Simulation summary

compound, space group, theory, calculated band gap [eV]
AgZrNS, No. 59, r²SCAN, 1.6
Bi2Zn2Mn3In4Te8, No. 25, HSE06, 0.8
Li2PtS3, No. 12, r2SCANh, 2.0
Ba3WInP4, No. 11, r²SCAN, 0.0
Co2Zn3, No. 139, r2SCAN+rVV10, 0.0
CuBeSCl, R3m, HSE06, 4.2
Ba2LuO5, No. 1, r²SCAN, 0.0
GeTeS, Cc, r2SCAN+rVV10, 1.2